Computed values

crystal & space group & system & theory & result \\
\hline
In2TeO6 & P321 & - & HSE06 hybrid DFT & calculated least direct gap 3.16 eV; calculated band gap with spin-orbit coupling 3.17 eV \\
kesterite copper cadmium germanium sulfide & - & H interstitial (H$_\text{i}$) & r2SCAN+rVV10, against HSE06's band edges & defect's donor level, below the conduction-band bottom 0.49 eV; defect's acceptor level, above the valence-band top 1.18 eV; defect's deepest level, from the nearer band edge 0.49 eV; formation energy of interstitial H⁺ at the valence-band top 0.85 eV \\
orthorhombic silicon(IV) selenide & - & - & r2SCAN+rVV10 & net magnetic moment 0.00 μB/atom \\
BaLaOs$_{2}$SSnZr$_{3}$ & P4/nmm & - & DFT (PBEsol) & density 8.20 g/cm³; energy above competing phases 32 meV/atom; states at Fermi level 0.58 per eV per atom \\
CoNiSi$_{4}$(11$\bar{2}$0) surface & R$\bar{3}$m & spin polarisation off & r2SCAN meta-GGA & surface energy 1.73 J/m2 \\
LiMnPt2 & I4/mmm & - & r2SCAN meta-GGA & shear modulus 65 GPa; Young's modulus 169 GPa \\
In$_{2}$MgSb$_{4}$Sn & I$\bar{4}$2m & - & r2SCAN+rVV10 & mean surface energy of the equilibrium shape 0.60 J/m²; share of the equilibrium shape on its main form of face 40 %; flatness of the equilibrium shape 1; elongation of the equilibrium shape 1.01; sphericity of the equilibrium shape 0.96; formation energy of a 5 nm particle -0.034 eV per atom \\
BiCaHfLaO$_{6}$(0001) surface & R3 & - & r2SCAN meta-GGA & surface energy 1.02 J/m2 \\
AlSe$_{2}$Zn & P$\bar{3}$m1 & - & r2SCAN+rVV10 & bulk modulus 37 GPa \\
CaGaN & P4/nmm & - & r2SCAN+rVV10 & mean surface energy of the equilibrium shape 0.88 J/m²; share of the equilibrium shape on its main form of face 68 %; flatness of the equilibrium shape 1; elongation of the equilibrium shape 1.35; sphericity of the equilibrium shape 0.82; formation energy of a 5 nm particle -0.781 eV per atom \\
Ca8Au3Si12 & Amm2 & neutral Ca vacancy, Ca-rich & r2SCAN meta-GGA & formation energy 3.53 eV \\
KCo3O6 & Pmm2 & - & r2SCAN meta-GGA & bulk modulus 62 GPa \\